A two-dimensional structure of ZrNbTe<sub>4</sub> [C2/m, #12] (1 layer) was studied in MACE-MPA-0 (machine-learned potential) (remark: doubtful: it includes the strain energy of another functional's geometry), where its formation energy equals -0.65 eV/atom. Nb3V2N5 [Cm] was studied in AM05 (remark: doubtful: it includes the strain energy of another functional's geometry), where its formation energy equals -1.22 eV/atom. A two-dimensional structure of PtInF<sub>6</sub> [C2/m, #12] (1 layer) was studied in GGA-PBEsol (remark: doubtful: it includes the strain energy of another functional's geometry), where its formation energy equals -1.69 eV/atom. Within AM05, ordered SrNi<sub>2</sub>Mg<sub>0.5</sub>Zn<sub>2.5</sub> [Cmmm, #65] (remark: doubtful: it includes the strain energy of another functional's geometry) is found to have a formation energy of -0.15 eV/atom. Within r²SCAN, Sr<sub>2</sub>Rh<sub>3</sub>Sb<sub>4</sub> [Fmmm, #69] is found to have a formation energy of -0.69 eV/atom. Within PET-MAD-S 1.6 (machine-learned potential), K<sub>2</sub>PdS<sub>2</sub> [Cmc2<sub>1</sub>, #36] is found to have a formation energy of -1.09 eV/atom. Mg2AgInSe4 [Cm] was studied in OFR2 (remark: doubtful: it includes the strain energy of another functional's geometry), where its formation energy equals -0.86 eV/atom. PbSO [P2<sub>1</sub>3, #198] was studied in GGA-PBEsol, where its formation energy equals -0.36 eV/atom. Within PET-MAD-S 1.6 (machine-learned potential), Pd<sub>10</sub>InHgSe<sub>2</sub> [I4/mmm, #139] is found to have a formation energy of -0.33 eV/atom. ordered AlAs<sub>0.25</sub>Sb<sub>0.75</sub> [I-42m, #121] was studied in GGA-PBEsol, where its formation energy equals -0.18 eV/atom. Within r²SCAN, Hg2Zn3Se4Te [Imm2] is found to have a formation energy of -0.54 eV/atom. Within r²SCAN, B8P2As2BiSb3 [Pm] is found to have a formation energy of 0.22 eV/atom. ScPdCu [Cmcm, #63] was studied in r²SCAN, where its formation energy equals -0.60 eV/atom. Within HSE06, Sc<sub>3</sub>Au<sub>2</sub>Al<sub>2</sub>Zn<sub>2</sub> [Cm, #8] (remark: doubtful: it includes the strain energy of another functional's geometry) is found to have a formation energy of -0.64 eV/atom. MgTi<sub>4</sub>InN<sub>2</sub> [P-6m2, #187] was studied in SevenNet-0 (machine-learned potential), where its formation energy equals -1.06 eV/atom. Cs4Sn3PbBr12 [I4/m] was studied in MACE-MPA-0 (machine-learned potential), where its formation energy equals -1.41 eV/atom. Within GGA-PBEsol, Ag<sub>5</sub>Cu<sub>4</sub> [P31m, #157] is found to have a formation energy of 0.11 eV/atom. Within r²SCAN, V<sub>4</sub>Au<sub>2</sub>CN [P-3m1, #164] is found to have a formation energy of -0.61 eV/atom. Cs<sub>2</sub>PbZn<sub>2</sub>S<sub>4</sub> [C2/m, #12] was studied in PBEsol+D3(BJ) (remark: doubtful: it includes the strain energy of another functional's geometry), where its formation energy equals -1.04 eV/atom. Ga<sub>5</sub>BAs<sub>6</sub> [Pm, #6] was studied in LDA, where its formation energy equals -0.18 eV/atom. Rh<sub>2</sub>ZnPdBi<sub>8</sub> [I4/mmm, #139] was studied in PET-OMat-S (machine-learned potential), where its formation energy equals -0.11 eV/atom. Hf5ZrN4O6 [Cm] was studied in LDA (remark: doubtful: it includes the strain energy of another functional's geometry), where its formation energy equals -3.10 eV/atom. Within r2SCAN+rVV10, Au<sub>4</sub>CuGa [Cmmm, #65] is found to have a formation energy of -0.08 eV/atom. Within r²SCAN, Sc<sub>3</sub>BiSbTe [C2, #5] is found to have a formation energy of -1.12 eV/atom.